Calculated properties

[HSE06 on r²SCAN geometries] non-crystalline InGaZnO₄, O atom (bonded to 1 In, 1 Ga and 1 Zn; 3.25 Å from the defect) at an O vacancy (charge +2; the missing O was bonded to 1 In, 1 Ga and 2 Zn; nearest metals Ga at 2.0 Å, Zn at 2.1 Å, Zn at 2.2 Å, In at 2.4 Å and Ga at 3.5 Å) (remark: such values missed their lab check; a learned potential made the glass): nuclear quadrupole coupling constant C_Q of ¹⁷O = 4.12 MHz